First-principles data

At the DFT (PBEsol) level, Fe2CoPt3Ni2 (Pmm2) (+1% biaxial strain in the (001) plane) shows a maximum first-shell bond length around platinum of 2.652 angstrom and a lattice strain Δd/d_0 of the (001) planes of -1.090 %.